Computed values

Compound & Symmetry & System & Functional & Result \\
\hline
Co4Ir2TiW & #38 & - & LDA & average DOS within approximately ±0.2 eV of the Fermi level 0.791 states/eV per atom \\
CoFeMo4B4 & #83 & biaxially strained by +1% in the (110) plane & LDA & average DOS within approximately ±0.2 eV of the Fermi level 0.605 states/eV per atom; spin polarisation near the Fermi level -12.87 %; maximum atom-resolved spin moment 2.048 μ_B \\
PtHgIn & P3m1 & -3.6% biaxial strain in the (0001) plane & r²SCAN & average DOS within approximately ±0.2 eV of the Fermi level 0.388 states/eV per atom; mean in-plane stress σ_∥ (positive = tensile) -2.633 GPa \\
AsGa2AlN4 & P-42m & - & LDA & average DOS within approximately ±0.2 eV of the Fermi level 0.156 states/eV per atom \\